DFT results

r2SCAN molecular dynamics gives the recoil ejection of OH from the surface of amorphous HfO$_2$ slab, bare before 2.5 HF per nm² were added (kick along the outward normal to the group OH as a whole, which has 3 O-Hf bonds to the surface and whose O lies 1.76 Å below the highest atom, 1.19 nm² cell at 0 K, one trajectory after a recoil of 8.592 eV) (remark: a learned potential made the glass) an outward z-displacement of OH at time 62.18 fs of 3.52 Å and an outward z-displacement of OH at time 76.51 fs of 4.03 Å.
r2SCAN molecular dynamics predicts that the recoil ejection of OH from the surface of H-capped Si$_{0.5}$Ge$_{0.5}$(100)-(2×1) surface (one H per dimer atom) to which 19.6 O per nm² have been added (kick along the outward normal to the group OH as a whole, which has 1 O-Si bond to the surface and whose O lies 1.43 Å below the highest atom, 1.22 nm² cell at 0 K, one trajectory after a recoil of 7.25 eV) has an outward z-displacement of OH at time 6.19 fs of 0.53 Å, an outward z-displacement of OH at time 13.62 fs of 1.05 Å, an outward z-displacement of OH at time 22.49 fs of 1.51 Å, an outward z-displacement of OH at time 35.99 fs of 2.03 Å, an outward z-displacement of OH at time 51.88 fs of 2.50 Å and an outward z-displacement of OH at time 72.88 fs of 3.01 Å.